Compound  Space group  Case  Method  Remark  Workfunction [eV]
Hf4NiGe4  C2/m  (1 1 0) slab, d_slab = 10.4 Å  HSE06  -  4.5
MgHf2Ni4Al  P-3m1  (10-10) slab, d_slab = 7.1 Å  LDA  -  3.8
Pd5Au7  -  (100) surface slab, thickness ≈ 13 Å, indexed as {10-12} in the underlying hexagonal cell  PBEsol  -  5.3
ZrNCl  -  oxygen replacing nitrogen in a sheet, substituted fraction x = 1/8  PBEsol  doubtful  4.2
Zr4NbPd3  P4/mmm  (1 1 0) slab, d_slab = 4.8 Å  HSE06  -  3.8
Hf2Zn3  Cmcm  (0 0 1) slab, d_slab = 8.4 Å  r²SCAN+SOC  -  4.4
HfZrTaSe6  R3  2D sheet, 1L  BEEF-vdW  -  5.2
Pd6Cu5Ge  Cmmm  (0 1 0) slab, d_slab = 6.3 Å  PBEsol  -  4.9
IrZn2Ge  -  (0001) film, about 8 Å thick (on the ordered crystal's own axes), with Hg for the outermost Zn  HSE06  -  5.1
TaW2SnS8  -  2D sheet  WC  -  5.8
Ca3Ir2B  C2/c  (1 0 0) slab, d_slab = 13.4 Å  HSE06  -  3.0
CaSc4Ga5  P4/mmm  (1 1 0) slab, d_slab = 7.1 Å  r2SCAN  -  3.9
TaNiCu  P-6m2  (11-20) slab, d_slab = 10.3 Å  r2SCAN  -  4.8
NbIr  -  (101) surface slab, t ≈ 9 Å, outermost Nb atoms replaced with V  PBEsol  -  4.7
RhCoZnAl  F-43m  (1 1 0) slab, d_slab = 4.1 Å  HSE06  -  4.4
LaRhAsF  P4/nmm  (101) surface, 10.9 Å film  OFR2  -  2.5
BaRhGe3  I4mm  (1 0 0) slab, d_slab = 4.5 Å  LDA  -  3.3
Ti4Ru  R-3m  (11-20) slab, d_slab = 4.4 Å  vdW-DF-cx  -  4.3
CoRe2O8  P-3m1  2D sheet, 1L  r²SCAN+rVV10  -  6.7
Ti4PdS8  I-4m2  (001) surface, 9.9 Å film  PBEsol  -  5.4
Ir3Zn2Ga  Cmmm  (010) surface, 19.1 Å film  PBEsol  -  5.1
Sr2Pt2Al3  C2/m  (100) surface, 14.6 Å film  PBEsol  -  3.1
TiTa2Nb2  C2/m  (110) surface, 8.7 Å film  PBEsol  -  4.1
IrSnSe  P21/c  (110) surface, 8.6 Å film  r2SCAN  -  5.2
Nb2Ni7  C2/m  (0 0 1) slab, d_slab = 11.7 Å  rMS-RPBEl  -  4.9
Pd8Ga2Ge  Immm  (010) surface, 10.5 Å film  PBEsol  -  5.0
Mg4La2PtAg  Amm2  (0 1 0) slab, d_slab = 8.8 Å  rMGGAC  -  3.1
Sc5Ir4In  P4/mmm  (1 1 0) slab, d_slab = 4.4 Å  vdW-DF2  -  3.9
ScWO4  Cmmm  (0 1 0) slab, d_slab = 13.9 Å  PBEsol  -  4.4
PtCu4  I4/m  (0 0 1) slab, d_slab = 3.7 Å  r²SCAN+SOC  -  4.9
FeCo2Pt  -  (100) surface slab, t ≈ 7 Å, outermost Fe atoms replaced with Cu  HSE06  -  4.4
MoPd2  Cmcm  (1 0 0) slab, d_slab = 8.2 Å  LDA  -  5.2